Calculated properties

tetragonal Sr5SSe4 in I4/mmm, under 1 GPa by HSE06 -> calculated band gap 3.1 eV